Computed values

[DFT-LDA] polar Pca2₁ orthorhombic Hf0.5Zr0.5O2, (011) film at +3% biaxial strain, one quasi-random Hf16Zr16O64 cell, uniform polarization reversal through the tetragonal structure (remark: not checked against measurements; the tetragonal structure is distorted): ½ΔP on switching, c-axis component = 49.1 μC/cm2
[DFT (r2SCAN)] wurtzite-structure AlN containing 4.17 at.% boron and 4.17 at.% gadolinium relative to total cations, stress-free, one quasi-random Al44B2Gd2N48 cell, uniform polarization reversal through the layered hexagonal structure: ½ΔP on switching, c-axis component = 134.0 μC/cm2
[r²SCAN+rVV10] Y-doped wurtzite AlN with Y on 33.3% of cation sites, (0001) film at +3% biaxial strain, one quasi-random Al32Y16N48 cell, uniform polarization reversal through the layered hexagonal structure: ½ΔP on switching, c-axis component = 88.5 μC/cm2, mean anion travel with respect to the cation sublattice = 0.923 Å, average effective charge carried by an anion during switching = -3.08 e